formula & space group & case & functional & remark & result \\
\hline
gas-phase reaction Ti(N(CH3)2)4 + Si(NH2)4 → Ti(N(CH3)2)3(NH2) + Si(NH2)3(N(CH3)2) & - & second reactant: a molecular model of an amino group; surface modeled: silicon nitride & ωB97X-D3(BJ) & - & S(TS) − ΣS(isolated starting reactants) at 298 K and 1 bar for step 2 of 2 on the singlet path -217.9 J/(mol K); ZPE(TS) − ΣZPE(separated reactants) for step 2 of 2 on the singlet path 10.0 kJ mol⁻¹ \\
uncovered, distorted (100) face of TaN in its cubic phase & - & N atom (bonded to 2 C and Zr, and to Ta of the surface; N-C 1.47 Å, N-Zr 2.40 Å, N-surface Ta 2.31 Å; one of 2 alike) of intact adsorbed ZrCp(NMe2)3, coverage 0.65 per nm² & r2SCAN+rVV10 & the thin slab distorts; the surface is metastable, as it has a lower form & perpendicular height above the outermost heavy atom of the adsorbate-free substrate 1.8 Å \\
a-InGaZnO (In:Ga:Zn = 3:1:2) & - & O atom (bonded to 1 In and 2 Ga; 2.78 Å from the defect) at interstitial H (charge +1; as a hydroxyl; nearest metals Zn at 2.4 Å, Zn at 2.5 Å, Zn at 2.7 Å, Zn at 2.8 Å and Ga at 3.1 Å) & r2SCAN meta-GGA & such values missed their lab check; a learned potential made the glass; the sign means little, as η is near 1 & nuclear quadrupole coupling constant C_Q of ¹⁷O 4.63 MHz; quadrupolar asymmetry 0.91 \\
gas-phase abstraction pathway from RuH2(PF3)4 + OH to RuH(PF3)4 + H2O & - & - & ωB97X-D3(BJ) & - & 298 K reaction entropy at 1 bar 9.7 J/(mol K); ZPE correction to ΔH_rxn 11.1 kJ mol⁻¹ \\
a-InGaZnO (In:Ga:Zn = 1:4:1) & - & O atom (neighbours Ga at 1.95 Å (which has 4 O), Ga at 2.02 Å (5 O), Zn at 2.03 Å (4 O), Ga at 2.09 Å (5 O); 2.08 Å from the defect) at an O vacancy holding one H (charge -1; as H on metal; the missing O was bonded to 1 In, 1 Ga and 2 Zn; nearest metals Zn at 1.9 Å, Zn at 2.0 Å, Ga at 2.2 Å, In at 2.2 Å and Ga at 3.4 Å) & r2SCAN meta-GGA & not checked against measurements; a learned potential made the glass; metals trap two of the electrons, and in HSE06 such forms are almost never as stable as charge +1; includes a lasting rearrangement of the glass; without the cell's charged background, about 0.2 eV higher per unit of positive charge; with the core hole its sign may differ & initial-state O 1s core-level shift (CLS) from the mean O binding energy in the defect-free film 1.17 eV; initial-state O 1s core-level binding energy shift relative to the same atom in the defect-free structure 0.77 eV \\
amorphous Ga2O3 & - & O atom (neighbours Ga at 1.83 Å (which has 4 O), Ga at 1.91 Å (5 O), Ga at 2.05 Å (5 O); 2.73 Å from the defect) at an O vacancy holding one H (charge 0; as H on metal; the missing O was bonded to 4 Ga; nearest metals Ga at 1.7 Å, Ga at 2.2 Å, Ga at 2.2 Å, Ga at 2.3 Å and Ga at 3.4 Å) & r2SCAN meta-GGA & a learned potential made the glass; this form is never the stable one in HSE06 & s-orbital spin population in the atom's PAW sphere 0.010 electrons; spin-up minus spin-down p occupancy of the atom's PAW sphere 0.042 electrons \\
Ge3N4 & P63/m & β-Si3N4-type structure, in tension along [10-10], other stresses relaxed & RPBE & - & tensile Cauchy stress σ at a strain of 23.1% 27.2 GPa \\
tetragonal Ta4N5 & I4/m & bismuth-on-tantalum substitution (BiTa), rich limits set by the pure elements or spontaneous vacancies, ignoring other compounds & RPBE on r2SCAN geometries & not checked against measurements & solution energy of Bi under Ta-rich conditions, relative to bulk Bi 7.28 eV; solution energy of Bi under N-rich conditions, relative to bulk Bi 5.51 eV \\
a C dangling bond (backed by three Si) with added NH2 near the interface of SiO2 on the polar faces of 4H-SiC & - & 1.0 Å into the 4H-SiC from interface 2, the C face, (000-1), of 4H-SiC against SiO2 & HSE06 hybrid DFT & one site in one model; its depth differs with its charge & spin-only total magnetic moment of the supercell, charge state +1 1 Bohr magnetons; largest local magnetic moment by Hirshfeld analysis, on N, charge state +1 0.42 Bohr magnetons \\
180° domain wall lying on (10-10) in R3c LiTaO3 & - & the X wall, at +1% biaxial strain across the polar axis & HSE06 on r2SCAN+rVV10 geometries & not checked against measurements; the cell's two walls differ & DW migration barrier (whole wall, one step) 8.8 mJ/m² \\
Al(111) (clean surface) & - & surface Al atom (bonded to 9 Al, and to Co of the adsorbate; 0.1 Å above the adsorbate-free surface's top heavy atom) beside the adsorbed product of the step CoCp2 → Co(C5H5)* + C5H5*, coverage 0.91 per nm² & r2SCAN ΔSCF on r2SCAN+rVV10 geometries & its lab check passed, but had no case like this; the product may have lower forms & Al 2p3/2 core-level binding energy relative to E_F (calibrated against one experimental peak) 72.80 eV; Al 2p3/2 binding energy shift relative to the substrate peak 0.15 eV; initial-state term of ΔE_B(Al 2p3/2) relative to the substrate line 0.19 eV; screening component of the substrate-referenced aluminum 2p3/2 binding-energy shift -0.04 eV \\
HCl-covered Si(110):H (one H atop each top-layer Si atom, 4.8 adsorbed HCl per nm²) & - & reaction HCl(g) → HCl(surface, split or whole), 1.25 nm² cell & RPBE//r2SCAN+rVV10 & r2SCAN+rVV10 missed its lab check on metals; a rebuilt layer, which a real surface needn't reach & average reaction energy from 3.2 per nm² to this coverage -0.14 eV \\
amorphous oxide of In and Zn in the atomic ratio 1:3 & - & Zn atom (neighbours O at 1.94, 1.96, 2.03 and 2.19 Å; nearest metal Zn at 3.08 Å; 7.52 Å from the defect) at an O vacancy holding one H (charge 0; as H on metal; the missing O was bonded to 2 In and 2 Zn; nearest metals In at 2.0 Å, Zn at 2.1 Å, Zn at 2.3 Å, In at 2.6 Å and Zn at 2.7 Å) & HSE06 on r2SCAN geometries & not checked against measurements; a learned potential made the glass; it may ionize in a larger cell; the isotropic part lacks core polarization; this form is never the stable one in HSE06 & isotropic HFCC of ⁶⁷Zn 16.6 MHz; ⁶⁷Zn hyperfine coupling A_xx (smallest-magnitude principal value) 15.8 MHz; ⁶⁷Zn hyperfine coupling A_yy (intermediate-magnitude principal value) 16.1 MHz; principal value of A(⁶⁷Zn) with the largest magnitude 17.9 MHz \\
reaction ScCp3(g) + SiHCl3(g) + 5/2 H2(g) → ScSi(s) + 3 CpH(g) + 3 HCl(g) & - & - & CCSD(T) with measured sublimation enthalpies and rev-vdW-DF2's formation energy of the solid & - & ΔH_r at 298 K 4.03 eV \\
SiO2/Si0.75Ge0.25(001) strained to Si & - & Si atom (bonded to 3 Si at 2.32 to 2.36 Å and 1 Ge at 2.41 Å; 3.8 Å from the defect's centre; 7.7 Å into the Si0.75Ge0.25 from the interface) at a Ge vacancy (charge -2; 7.7 Å into the Si0.75Ge0.25 from the interface) in a stack & HSE06 ΔSCF & atoms' shifts narrowly missed their lab check; one small model of the interface; the alloy is an ordered stand-in; the frozen core made Si's shifts 12% too large in test molecules & ΔE_B(Si 2p) with respect to the mean E_B inside the Si0.75Ge0.25 without the defect -0.82 eV \\
zinc-blende GaP & F-43m & Hf on Ga's site, net spin 0 μB at charge +1 and 1 μB at charge 0 & DD-r2SCAN & - & (+/0) donor level above the valence band 1.55 eV; (+/0) donor level below the conduction band 0.80 eV \\